DFT results

BEEF-vdW predicts that C$_{12}$H$_{12}$Cl$_4$CuN$_2$ [P-1] has a max. atomic spin moment m$_s$ of 0.476 μB.
PET-OMat-S (machine-learned potential) predicts that Co$_3$PdNi$_4$ [Cm] has a formation energy from the elements of 0.04 eV per atom.
LMBJ gives BaHfSb$_2$O$_8$ [C2/m] (-0.75% (001) biaxial strain) a CBM effective mass of 0.69 m_e.
DFT-r2SCAN gives V2Pd3 [I4/mmm] (-3% uniaxial strain along [110]) an average transverse strain of 1.304 %.
DFT-r2SCAN gives V10Ru [C2/m] (-1% biaxial strain in the (001) plane) an average volume per atom of 13.1 Å³ per atom.
BEEF-vdW gives Ti$_2$Ru$_7$ [Fmmm] an electronic DOS in a window of about ±0.2 eV centered on the Fermi energy of 1.292 states/eV per atom.
DFT-PBEsol predicts that Y$_9$In$_3$O$_2$ [P-3m1] (+1.8% shear, axes [11-20] and [1-100]) has an electronic DOS in a window of about ±0.4 eV centered on the Fermi energy of 0.771 states/eV per atom, a strain-induced change in total energy of 1.036 meV atom⁻¹ and a shear stress of 0.793 GPa.
DFT-PBEsol predicts that TiRhCoGe [R3m] (+1.6% (0001) biaxial strain) has a strain along the (0001) plane normal of -1.261 %.
PBEsol+DMFT predicts that Co$_2$Cu$_5$Al [R-3m] (+1.5% uniaxial deformation along [0001], cell otherwise fixed) has a largest local d moment surviving at long times in the paramagnet of 0.994 μB, a max. instantaneous d moment of 1.658 μB and a quasiparticle mass enhancement 1/Z of 2.662.
DFT-HSE06 predicts that BaBF$_5$ [Pmn2$_1$] (+1.5% (001) biaxial strain) has a theoretical smallest direct gap of 9.745 eV.
SevenNet-0 (machine-learned potential) gives Cu5AgSe [P4/mmm] an elastic stiffness coefficient c$_{44}$ of 29.60 GPa, a ν$_H$ of 0.378, a longitudinal acoustic velocity (polycrystalline average) of 4.009 km s⁻¹, a transverse wave speed c$_T$ in a polycrystalline solid of 1.778 km s⁻¹ and a Θ$_D$ (elastic) of 244.2 K.
DFT-r2SCAN gives MgZnTe2 [Pmn21] (+2% uniaxial strain along [100]) a strain-induced change in total energy of 1.981 meV atom⁻¹ and a stress along the uniaxial loading direction (positive for tension) of 1.012 GPa.
DFT (LDA) predicts that Sn$_4$C$_2$AsSe [P-6m2] has an electronic DOS in a window of about ±0.2 eV centered on the Fermi energy of 0.241 states/eV per atom.
MACE-MPA-0 (machine-learned potential) predicts that Co$_4$Ag [R-3m] has an elastic stiffness coefficient c$_{44}$ of 51.76 GPa, a ν$_H$ of 0.307, a longitudinal acoustic velocity (polycrystalline average) of 5.236 km s⁻¹, a transverse wave speed c$_T$ in a polycrystalline solid of 2.762 km s⁻¹ and a Θ$_D$ (elastic) of 396.4 K.
MACE-MPA-0 (machine-learned potential) predicts that Cd$_2$Al$_2$O$_5$ [R3m] has an elastic stiffness coefficient c$_{44}$ of 26.65 GPa, a ν$_H$ of 0.393, a longitudinal acoustic velocity (polycrystalline average) of 5.707 km s⁻¹, a transverse wave speed c$_T$ in a polycrystalline solid of 2.397 km s⁻¹ and a Θ$_D$ (elastic) of 351.6 K.
DFT-HSE06 gives InGaAl8As4P6 [Pm] (-1.5% biaxial strain in the (001) plane) a theoretical smallest direct gap of 1.927 eV, a strain-induced change in total energy of 6.033 meV atom⁻¹ and a mean biaxial stress (tension positive) of -2.924 GPa.
r²SCAN+SOC predicts that CaLaGaSn [Amm2] (remark: doubtful: it includes the strain energy of another functional's geometry) has a formation energy from the elements of -0.76 eV per atom.
DFT (LDA) predicts that triclinic C6H12AgN2O8 [P-1] has an electronic DOS in a window of about ±0.4 eV centered on the Fermi energy of 0.097 states/eV per atom.
DFT (LDA) gives TlRbLi$_2$Te$_2$ [P4mm] (remark: without LO-TO splitting) a maximum zone-center phonon frequency (no LO-TO splitting) of 333 cm^-1.
rev-vdW-DF2 gives Ga$_3$Se$_2$S [P3m1] (-1.5% (0001) biaxial strain) a directionally averaged hole effective mass (harmonic mean) of 0.294 m_e, a strain-induced change in total energy of 4.208 meV atom⁻¹ and a mean biaxial stress (tension positive) of -1.818 GPa.
PET-OMat-S (machine-learned potential) predicts that InSnBi [Cm] has a lowest zone-center optical phonon frequency (negative if imaginary) of 53.35 cm^-1.
PET-OMAD-S (machine-learned potential) predicts that Nb$_8$Al [I4/mmm] has an average volume per atom of 17.4 Å³ per atom.
DFT-r2SCAN predicts that Zr$_2$Ti$_2$Hg [Cmmm] has an average volume per atom of 20.2 Å³ per atom.
DFT-PBEsol predicts that Rh$_5$Mn [P4/mmm] has an incompressibility of 274 GPa.